When the (010) surface plane of orthorhombic ZnGaSnSb3 (space group Imm2) (8.9 Å film) is calculated with BEEF-vdW, the electron affinity (EA) is 4.52 eV.
We ran SCAN+rVV10 on the (001) surface plane of monoclinic Ba2In2O5 (space group C2/m) (17.8 Å film) and found that its electron affinity (EA) is 3.54 eV.
When the (010) surface of In3GaP3Sb (space group Amm2) (16.7 Å film) is calculated with HISS, the electron affinity (EA) is 4.02 eV.
When the (010) surface of La2NSeF (space group C2/m) (8.1 Å film) is calculated with HSE06, the electron affinity (EA) is 1.82 eV.
We ran r²SCAN on the (100) surface plane of tetragonal VNbO4 (space group P-421m) (7.0 Å film) and found that its electron affinity (EA) is 4.95 eV.
When a sheet of monoclinic ordered PtS1.5Se0.5 (space group C2/m) (2 layers) is calculated with LDA, the electron affinity (EA) is 4.94 eV.
When the (11-20) surface of KCrO2 (space group P63/mmc) (7.6 Å film) is calculated with LDA (remark: not the ground state), the electron affinity (EA) is 1.55 eV.
We ran HISS on the (110) surface of K2NiO2 (space group I4/mmm) (11.1 Å film) and found that its electron affinity (EA) is 0.90 eV.
We ran TM on the (010) surface plane of monoclinic InGaS2Se (space group Cm) (5.7 Å film) and found that its electron affinity (EA) is 4.10 eV.
When a neutral vacancy on the zirconium sublattice in a sheet of ZrBrCl (36-atom cell) is calculated with PBEsol, the electron affinity (EA) is 4.33 eV.
When a sheet of Ge2AlTaO6 is calculated with LDA, the electron affinity (EA) is 3.32 eV.
We ran r²SCAN on the (11-20) surface plane of trigonal Mg2NiO3 (space group P-3m1) (7.5 Å film) and found that its electron affinity (EA) is 3.47 eV.
We ran BLYP on the (110) surface plane of cubic Sr2OsH6 (space group Fm-3m) (8.0 Å film) and found that its electron affinity (EA) is 2.08 eV.
When the (11-20) surface plane of rhombohedral IrF3 (space group R-3c) (12.4 Å film) is calculated with r²SCAN, the electron affinity (EA) is 6.38 eV.
When the (11-20) surface plane of hexagonal Cs2AgAuTe2 (space group P-6m2) (9.5 Å film) is calculated with revTPSS, the electron affinity (EA) is 2.07 eV.
We ran HISS on the (11-20) surface plane of rhombohedral PbSnSe2 (space group R-3m) (8.5 Å film) and found that its electron affinity (EA) is 3.49 eV.
When the (100) surface plane of monoclinic Lu2O3 (space group C2/m) (17.9 Å film) is calculated with HISS, the electron affinity (EA) is 1.38 eV. Experimentally, Lu2O3 (Ia-3) has an electron affinity of 2 eV.
When a sheet of MgPSe3 (space group R-3) (1 layer) is calculated with MVS, the electron affinity (EA) is 3.70 eV.
When the (001) surface plane of monoclinic CaZnP (space group C2/m) (12.5 Å film) is calculated with rSCAN, the electron affinity (EA) is 2.06 eV.
We ran AM05 on the (010) surface plane of monoclinic Cu2CdGeSSe3 (space group Cm) (12.0 Å film) and found that its electron affinity (EA) is 4.42 eV.
When the (101) surface plane of tetragonal Tl2SeI4 (space group I4/mmm) (11.7 Å film) is calculated with LDA, the electron affinity (EA) is 4.17 eV.
When a sheet of rhombohedral ordered Hf0.75Ti0.25S2 (space group R-3m) (3 layers) is calculated with HSE06+D3, the electron affinity (EA) is 5.34 eV.
We ran r²SCAN on the (010) surface plane of monoclinic Cs2PbZn2S4 (space group C2/m) (6.1 Å film) and found that its electron affinity (EA) is 1.09 eV.
When the (001) surface plane of trirutile Cr2TeO6 (18.3 Å film) is calculated with HSE06, the electron affinity (EA) is 5.67 eV.
We ran r2SCAN+rVV10 on a sheet of monoclinic PdTeO3 (space group P21/m) (2 layers) and found that its electron affinity (EA) is 3.55 eV.
We ran HISS+SOC on the (100) surface plane of tetragonal CaZrV2O8 (space group I-4m2) (3.5 Å film) and found that its electron affinity (EA) is 3.70 eV.
When the (010) surface plane of monoclinic BaScAuSe3 (space group P21/m) (10.2 Å film) is calculated with HSE06, the electron affinity (EA) is 3.57 eV.
We ran r²SCAN on the (100) surface plane of tetragonal In2AlPAs2 (space group I-4m2) (4.2 Å film) and found that its electron affinity (EA) is 3.52 eV.
We ran r²SCAN on a sheet of Zr2TiS3Se3 and found that its electron affinity (EA) is 5.49 eV.
When a sheet of trigonal Li2TeCl6 (space group P-31m) (2 layers) is calculated with rVV10, the electron affinity (EA) is 4.81 eV.
When the (110) surface plane of monoclinic Ca2Ni3O8 (space group C2/m) (5.0 Å film) is calculated with r2SCAN+rVV10, the electron affinity (EA) is 4.85 eV.
We ran r²SCAN on the (010) surface plane of orthorhombic K2AgVS4 (space group Fddd) (16.1 Å film) and found that its electron affinity (EA) is 4.11 eV.